1. Ba₅Sr₃ [Pmm2, no. 25]: r2SCAN elastic tensor component C11 19.9 GPa, elastic tensor component C12 2.5 GPa, elastic tensor component C13 9.0 GPa, elastic tensor component C22 20.8 GPa, elastic tensor component C23 2.2 GPa, elastic tensor component C33 20.4 GPa
2. La₂NiGe₂ [C2/m, no. 12]: r2SCAN elastic tensor component C46 9.3 GPa
3. Zn₃MnSe₄ [I4̄2m, no. 121]: r2SCAN elastic tensor component C11 82.4 GPa, elastic tensor component C12 51.3 GPa, elastic tensor component C13 51.5 GPa, elastic tensor component C33 82.7 GPa, elastic tensor component C44 34.2 GPa, elastic tensor component C66 34.3 GPa
4. La₂RhSi [Amm2, no. 38]: r2SCAN elastic tensor component C44 18.8 GPa, elastic tensor component C55 19.5 GPa, elastic tensor component C66 14.1 GPa